Simulation summary

[Boltzmann equation in r2SCAN] Th3Ni3Bi4 (I-43d), temperature: 300: directionally averaged lattice thermal conductivity κ_L at 300 K from the r2SCAN phonon BTE = 3.70 W m-1 K-1, lattice thermal conductivity along the least conductive direction at 300 K (BTE, r2SCAN) = 3.70 W m-1 K-1, κ_L anisotropy (max/min) at 300 K from the r²SCAN phonon BTE = 1.00, average relative linewidth ⟨Γ/ω⟩ at 300 K from the r2SCAN phonon Boltzmann equation = 0.75 %, coherence fraction κ_C/(κ_P + κ_C) at 300 K from r2SCAN BTE calculations = 8.70 %
[Boltzmann equation in r2SCAN] CsVF3 (#194), temperature: 300 (remark: without scattering by spins): directionally averaged lattice thermal conductivity κ_L at 300 K from the r2SCAN phonon BTE = 2.18 W m-1 K-1, lattice thermal conductivity along the least conductive direction at 300 K (BTE, r2SCAN) = 0.73 W m-1 K-1
[Boltzmann equation in r2SCAN] Nb3Fe3C (#227), temperature: 300 (remark: without scattering by electrons or spins; metallic, and in good metals electrons carry most of the heat; the lattice part leaves out scattering by electrons, so may be too high): directionally averaged lattice thermal conductivity κ_L at 300 K from the r2SCAN phonon BTE = 16.70 W m-1 K-1, lattice thermal conductivity along the least conductive direction at 300 K (BTE, r2SCAN) = 16.70 W m-1 K-1, κ_L anisotropy (max/min) at 300 K from the r²SCAN phonon BTE = 1.00